| Formula | Space group | Method | Remark | Heat of formation [eV per atom] |
|---|---|---|---|---|
| GaAlNd2O6 | R-3 | MACE-MPA-0 (machine-learned potential) | - | -3.09 |
| RuTiBa$_{2}$O$_{6}$ | P4/mmm, #123 | vdW-DF-cx | - | -2.81 |
| ordered Zn$_{0.75}$Cd$_{0.25}$S$_{0.75}$Se$_{0.25}$ | Amm2, #38 | MACE-MPA-0 (machine-learned potential) | - | -0.71 |
| ordered Hf$_{0.5}$Ti$_{0.5}$N | P4/mmm, #123 | GGA-PBE | doubtful: it includes the strain energy of another functional's geometry | -1.70 |
| HfZrTi2Ge2Si6 | C2 | LAK | doubtful: it includes the strain energy of another functional's geometry | -0.33 |
| Ga$_{8}$PN$_{7}$ | Fm$\bar{3}$m, #225 | DFT-LDA | doubtful: it includes the strain energy of another functional's geometry | -0.11 |
| ordered In$_{0.75}$Ga$_{0.25}$Te$_{0.875}$S$_{0.125}$ | Amm2, #38 | rVV10 | doubtful: it includes the strain energy of another functional's geometry | -0.31 |
| In$_{6}$As$_{2}$PSb$_{3}$ | P31m, #157 | GGA-PBE | - | -0.14 |